Compound & Symmetry & Method & Result \\
\hline
As1 Be1 & Cmcm, #63 & r2SCAN meta-GGA & density 4.26 g/cm³; energy above competing phases 3 meV/atom; cohesive energy 3.53 eV/atom \\
Bi2 Br1 Si1 Y4 & I4/mmm, #139 & r2SCAN meta-GGA & density 6.31 g/cm³; energy above competing phases 70 meV/atom; states at Fermi level 0.32 per eV per atom \\